Computed values

## amorphous SiO$_{2}$ with 4.1×10¹⁴ OH/cm², reaction O-H* + Ru(EtCp)2 → O-Ru(EtCp)* + EtCpH (Ru(EtCp)2 = bis(ethylcyclopentadienyl)ruthenium) at a full inhibitor layer of trimethoxy(phenyl)silane (bound by SiPh(OMe)3 + H* → SiC8H11O2* + CH4O; 2.1 per nm²), less one molecule per cell,, supercell area 1.45 nm², p$_{gas}$ = 10 Pa
transition-state theory on r2SCAN+rVV10 results
remark: not checked against measurements; one patch of a glass that a learned potential made; the reference layer relaxed to a lower form; the slab has a lower form; with estimated vibrations
log10 of the rate constant of desorption of the gaseous product in s⁻¹ (250 °C): 2.4

## (111) face of TiN with a complete NH adlayer in the bulk-continuation nitrogen sites, reaction MoF6 → MoF5* + F*, supercell area 0.93 nm², p$_{gas}$ = 10 Pa
transition-state theory on r2SCAN+rVV10 results
remark: this method missed its lab check on sticking probabilities; a structure isn't fully relaxed
log10 of the reverse rate constant in s⁻¹ (250 °C): 1.2

## clean (0001) facet of Co, reaction Mo(NtBu)2(NMe2)2 → Mo(NtBu)(NMe2)2* + NtBu* (Mo(NtBu)2(NMe2)2 = bis(tert-butylimido)bis(dimethylamido)molybdenum), supercell area 1.47 nm², p$_{gas}$ = 10 Pa
transition-state theory on r2SCAN+rVV10 results
remark: this method missed its lab check on sticking probabilities; a higher saddle may lie on the way
log10 of the net rate per site in s⁻¹, ignoring competing reactions (150 °C): 4.2
log10 of the net rate per site in s⁻¹, ignoring competing reactions (250 °C): 4.1
log10 of the net rate per site in s⁻¹, ignoring competing reactions (350 °C): 4.1
log10 of the net rate per site in s⁻¹, ignoring competing reactions (450 °C): 4.0

## bare Ru(0001), reaction Ru(EtCp)2 → C14H17Ru* + H* (by C-H scission; Ru(EtCp)2 = bis(ethylcyclopentadienyl)ruthenium) at a full inhibitor layer of imidazole (bound by imidazole → C3H3N2* + ½ H2; 4.4 per nm²), less one molecule per cell,, 1.57 nm² cell
optB88-vdW//r2SCAN+rVV10 results
remark: not checked against measurements
transition-state energy (relative to the separated reactants): -0.22 eV
activation barrier (from the adsorbed state): 0.80 eV
shift of the transition-state energy by the inhibitor (inhibited less uninhibited surface, each at its best site): 1.46 eV
reaction energy (from the separated reactants to the adsorbed products): -0.27 eV

## H-terminated Si$_{0.5}$Ge$_{0.5}$(100)-(2×1) (one H per dimer atom), reaction PH2(tBu) → PH(tBu)* + H* (PH2(tBu) = (tert-butyl)phosphine), in-plane cell area 1.22 nm²
HSE06-D3(BJ)//r2SCAN+rVV10 results
remark: r2SCAN+rVV10 missed its lab check on barriers; one random arrangement of the alloy
activation barrier (from the adsorbed state): 0.87 eV
transition-state energy (relative to the separated reactants): 0.38 eV

## amorphous HfO$_{2}$ bearing 6.7 fluorine atoms per square nanometer, reaction MoCl5 → MoCl4* + Cl* at a full inhibitor layer of butanethiol (bound by BuSH + F* → C4H9S* + HF; 4.2 per nm²), supercell area 1.19 nm², p$_{gas}$ = 10 Pa
transition-state theory on r2SCAN+rVV10 results
remark: not checked against measurements; from a constrained structure, not a true saddle; one patch of a glass that a learned potential made; the slab has a lower form; the top is only an upper limit; the top may be a constrained point on the way into the layer; with estimated vibrations
log10 of the rate constant of the reaction from the adsorbed state in s⁻¹ (400 °C): 8.2

## clean (111) facet of Cu, reaction [C3H7O]* + HfCp(NMe2)3 → NMe2* + [C3H7O]Hf(C5H5)(NMe2)2 (HfCp(NMe2)3 = (cyclopentadienyl)tris(dimethylamido)hafnium) at a full inhibitor layer of isopropanol (bound by iPrOH → C3H7O* + ½ H2; 3.4 per nm²), less one molecule per cell,, in-plane cell area 1.48 nm²
r2SCAN+rVV10 results
remark: not checked against measurements
reaction energy (from the separated reactants to the adsorbed products): -0.86 eV
reaction energy (from the separated reactants to the separated products): 0.08 eV

## N-MoOF$_{3}$* on AlN(0001) (surface Al terminated by 75% NH$_{2}$ and 25% NH$_{3}$), formed by reaction of MoOF$_{4}$ with N-H* and elimination of HF, H2 adsorbed, in-plane cell area 1.00 nm²
transition-state theory on r2SCAN+rVV10 results
remark: not checked against measurements; the polar slab has an unscreened field; the precursor's own reaction is doubtful; the reference surface relaxed to a lower form
log10 of the prefactor of molecular desorption in s⁻¹ (250 °C): 12.8
log10 of the rate constant of molecular desorption in s⁻¹ (150 °C): 12.8
log10 of the rate constant of molecular desorption in s⁻¹ (250 °C): 12.9
log10 of the rate constant of molecular desorption in s⁻¹ (350 °C): 12.8
log10 of the rate constant of molecular desorption in s⁻¹ (450 °C): 12.8

## non-crystalline Si$_{3}$N$_{4}$ with 4.3 surface NH$_{2}$ and 4.3 surface NH per square nanometer, HfCl4 adsorbed on a full inhibitor layer of (3-aminopropyl)triethoxysilane (bound by APTES → SiC9H22NO3* + H*; 1.7 per nm²), less one molecule per cell,, in-plane cell area 1.16 nm²
rev-vdW-DF2//r2SCAN+rVV10 results
remark: not checked against measurements; one patch of a glass that a learned potential made; the slab has a lower form
molecular adsorption energy (negative if bound): -2.10 eV

## clean (110) facet of W, tetrakis(dimethylamido)hafnium adsorbed on a full inhibitor layer of phenol (bound by phenol → C6H5O* + ½ H2; 2.7 per nm²), less one molecule per cell,, supercell area 1.48 nm², p$_{gas}$ = 10 Pa
transition-state theory on rev-vdW-DF2//r2SCAN+rVV10 results
remark: not checked against measurements; its electronic state is in doubt; with estimated vibrations
log10 of the equilibrium fractional coverage by the intact molecule, ignoring reactions (250 °C): -7.7

## Si(100)-(2×1) with one Si–NH$_{2}$ and one Si–H per dimer and all Si–NH$_{2}$ sites along the same edge of the row, reaction N-H* + HfCp(NMe2)3 → N-Hf(NMe2)3* + CpH (HfCp(NMe2)3 = (cyclopentadienyl)tris(dimethylamido)hafnium), supercell area 1.18 nm², p$_{gas}$ = 10 Pa
transition-state theory on rev-vdW-DF2//r2SCAN+rVV10 results
remark: this method missed its lab check on sticking probabilities; a higher saddle may lie on the way; crowded by its periodic images; with estimated vibrations
log10 of the rate constant of the reaction from the adsorbed state in s⁻¹ (250 °C): -3.1

## bare C54-TiSi2(001) versus amorphous Si3N4 with 4.3 NH2 and 4.3 NH per nm², initial uptake of tris(acetylacetonato)ruthenium with no inhibitor, precursor partial pressure 10 Pa
transition-state theory on optB88-vdW//r2SCAN+rVV10 (no better than guessing on published processes) results
remark: r2SCAN+rVV10 missed its lab check on sticking probabilities; first steps on ideal surfaces, not a film's selectivity; one patch of a glass that a learned potential made; the slab has a lower form; this approach missed its lab check on selectivity; uptake on TiSi2(001) may be too high
log10 of the uptake rate on TiSi2(001) over that on Si3N4 (150 °C): 10.5
log10 of the uptake rate on TiSi2(001) over that on Si3N4 (250 °C): 10
log10 of the uptake rate on TiSi2(001) over that on Si3N4 (350 °C): 9.6

## clean (110) facet of Mo, reaction MoCl5 → MoCl4* + Cl* at a full inhibitor layer of hexanethiol (bound by HexSH → C6H13S* + ½ H2; 5.9 per nm²), supercell area 1.54 nm², p$_{gas}$ = 10 Pa
transition-state theory on optB88-vdW//r2SCAN+rVV10 results
remark: not checked against measurements; each molecule is taken to wait as the bound ion; from a constrained structure, not a true saddle; the adsorbed precursor is ionized, so this holds only at about one per cell; the inhibitors move aside, over an unknown barrier; the top may be a constrained point on the way into the layer; with estimated vibrations
log10 of the rate constant of the reaction from the adsorbed state in s⁻¹ (400 °C): -8.8

## wurtzite-type CoO(0001) surface with a bridging OH coverage of 5.7 nm⁻² (model of the native oxide of Co), reaction Ru(EtCp)2 → C14H17Ru* + H* (by C-H scission, and then H2O leaves to the gas; Ru(EtCp)2 = bis(ethylcyclopentadienyl)ruthenium) at a full inhibitor layer of 3-hexyne (bound by hexyne + H* → C6H11*; 2.8 per nm²), in-plane cell area 1.40 nm²
optB88-vdW//r2SCAN+rVV10 results
remark: not checked against measurements; from a constrained structure, not a true saddle; the highest top is that of the by-product's leaving; the true top may be higher; this method nearly closes the oxide's gap
transition-state energy (relative to the separated reactants): 1.88 eV
activation barrier (from the adsorbed state): 2.75 eV
energy of an earlier top, at which the bonds change (relative to the separated reactants): 1.83 eV

## bare c-TaN(100) (distorted), reaction aniline → NHPh* + H* (by N-H scission, with the H going to the surface's N), in-plane cell area 1.54 nm²
r2SCAN+rVV10 results
remark: this method missed its lab check on barriers; a structure isn't fully relaxed; the ideal slab's distortion is peculiar to this cell
activation barrier (from the adsorbed state): 1.32 eV
transition-state energy (relative to the separated reactants): -1.05 eV

## Si(100)-(2×1), with one H on each dimer atom versus amorphous SiO2 with 4.1 OH per nm², initial uptake of SnCl4 with no inhibitor, precursor at 10 Pa
transition-state theory on HSE06-D3(BJ)//r2SCAN+rVV10 (no better than guessing on published processes) results
remark: r2SCAN+rVV10 missed its lab check on sticking probabilities; first steps on ideal surfaces, not a film's selectivity; one patch of a glass that a learned potential made; the slab has a lower form; this approach missed its lab check on selectivity; uptake on H-terminated Si is rough; uptake on SiO2 may be too low
log10 of the uptake rate on H-terminated Si over that on SiO2 (250 °C): -5.4
log10 of the uptake rate on H-terminated Si over that on SiO2 (400 °C): -3.9
log10 of the uptake rate on H-terminated Si over that on SiO2 (550 °C): -3.0

## amorphous WO3 with 4.1 OH per nm² (a model of tungsten's native oxide), reaction O-H* + Mo(MeCp)(CO)2(NO) → O-Mo(CO)2(NO)* + MeCpH (Mo(MeCp)(CO)2(NO) = dicarbonyl(methylcyclopentadienyl)(nitrosyl)molybdenum), 1.46 nm² cell, gas at 10 Pa
transition-state theory on optB88-vdW//r2SCAN+rVV10 results
remark: not checked against measurements; one patch of a glass that a learned potential made
Arrhenius activation energy of desorption of the gaseous product (250 °C): 0.68 eV
log10 of the rate constant of desorption of the gaseous product in s⁻¹ (250 °C): 11.4

## amorphous InGaZnO$_{4}$ with 6.9×10¹⁴ OH/cm², reaction O-H* + MoOCl4 → O-MoOCl3* + HCl, in-plane cell area 1.16 nm²
ωB97M-V//r2SCAN+rVV10 results
remark: r2SCAN+rVV10 missed its lab check on barriers; a higher saddle may lie on the way; an unconfirmed saddle; one patch of a glass that a learned potential made; the slab has a lower form
transition-state energy (relative to the separated reactants): -0.78 eV

## (0001) facet of wurtzite-type ZnO bearing 5.6 bridging hydroxyl (OH) groups per square nanometer, MoO2Cl2 adsorbed on a full inhibitor layer of butanethiol (bound by BuSH + OH* → C4H9S* + H2O; 5.5 per nm²), in-plane cell area 1.44 nm²
optB88-vdW//r2SCAN+rVV10 results
remark: not checked against measurements; the polar slab has an unscreened field
molecular adsorption energy (negative if bound): -0.39 eV

## bare (010) surface plane of NiSi (Pnma indexing, shortest cell edge along b), reaction MoO2Cl2 → MoOCl2* + O* at a full inhibitor layer of (dimethylamino)trimethylsilane (bound by SiMe3(NMe2) → SiC5H14N* + ½ H2; 0.9 per nm²), supercell area 1.13 nm², p$_{gas}$ = 10 Pa
transition-state theory on optB88-vdW//r2SCAN+rVV10 results
remark: not checked against measurements; from a constrained structure, not a true saddle; the product can fall back, so it assumes a further step that takes 1 s; the slab has a lower form; with estimated vibrations
log10 of the net rate per site in s⁻¹, ignoring competing reactions (250 °C): 2.7
log10 of the net rate per site in s⁻¹, ignoring competing reactions (400 °C): 2.1
log10 of the net rate per site in s⁻¹, ignoring competing reactions (550 °C): 1.5

## Ge(100) (2×1) reconstructed surface with every dimer atom capped by one H, reaction Ge-H* + aniline → Ge-NHPh* + H2, in-plane cell area 1.28 nm²
ωB97M-V//r2SCAN+rVV10 results
remark: not checked against measurements
reaction energy (from the separated reactants to the adsorbed products): -0.10 eV
reaction energy (from the separated reactants to the separated products): -0.04 eV
desorption energy of the gaseous product: 0.07 eV

## Mo native oxide, modeled as a-MoO$_{3}$ with 4.1 OH/nm², MoO2Cl2 adsorbed on a full inhibitor layer of acetic acid (bound by AcOH + OH* → C2H3O2* + H2O; 4.1 per nm²), less one molecule per cell,, supercell area 1.46 nm², p$_{gas}$ = 10 Pa
transition-state theory on ωB97M-V//r2SCAN+rVV10 results
remark: not checked against measurements; a structure isn't fully relaxed; one patch of a glass that a learned potential made; the reference layer relaxed to a lower form; with estimated vibrations
log10 of the equilibrium fractional coverage by the intact molecule, ignoring reactions (400 °C): -9.4

## bare rhodium(111) versus amorphous HfO$_{2}$, OH coverage 6.7 nm⁻², initial uptake of tetrakis(dimethylamido)hafnium with no inhibitor, precursor partial pressure 10 Pa
transition-state theory on r2SCAN+rVV10 (no better than guessing on published processes) results
remark: this method missed its lab check on sticking probabilities; first steps on ideal surfaces, not a film's selectivity; one patch of a glass that a learned potential made; this approach missed its lab check on selectivity; uptake on Rh(111) may be too high
log10 of the uptake rate on Rh(111) over that on HfO2 (150 °C): 0.0
log10 of the uptake rate on Rh(111) over that on HfO2 (250 °C): 0.0
log10 of the uptake rate on Rh(111) over that on HfO2 (350 °C): 0.0